Within hybrid DFT (HSE06), a Si atom (bonded to 4 O at 1.60 to 1.63 Å; 6.2 Å into the amorphous SiO2 from the interface) in a stack of nitrided SiO2 on Si0.75Ge0.25(110) strained to Si (remark: one small model of the interface) is found to have a net charge on Si from ground-state IAO population analysis of 1.85 e.
A Si atom (bonded to 1 O at 1.66 Å and 2 Si at 2.35 to 2.36 Å; 0.0 Å from the defect's centre; 0.4 Å into the Si from the Si/SiO2 interface at the channel's upper face) at a Si dangling bond (backed by two Si and one O) (charge 0; spin moment 1 μB; 0.4 Å into the Si from the Si/SiO2 interface at the channel's upper face) in a stack of HfO2/N-incorporated SiO2 on (001) silicon was studied in hybrid DFT (HSE06) (remark: one small model of the interface), where its net charge on Si from ground-state IAO population analysis equals 0.55 e.
Within hybrid DFT (HSE06), a Si atom (bonded to 3 O at 1.62 to 1.64 Å and 1 Si at 2.48 Å; 1.2 Å from the defect's centre; 2.9 Å into the amorphous SiO2 from the interface) at an O vacancy (charge 0; 3.9 Å into the amorphous SiO2 from the interface) in a stack of SiO2 film on the Si(001) substrate (remark: one small model of the interface) is found to have a net charge on Si from ground-state IAO population analysis of 1.40 e.
A Si atom (bonded to 2 O at 1.56 to 1.61 Å, 1 H at 1.65 Å and 1 N at 1.66 Å; 3.0 Å from the defect's centre; 1.4 Å into the amorphous SiO2 from the interface at the Si face (0001) of 4H-SiC) at an O vacancy (charge +2; 2.0 Å into the amorphous SiO2 from the interface at the Si face (0001) of 4H-SiC) in a stack of nitrided SiO2 on the polar faces of 4H-SiC was studied in hybrid DFT (HSE06) (remark: one small model of the interface; atoms move off their sites), where its net charge on Si from ground-state IAO population analysis equals 1.64 e.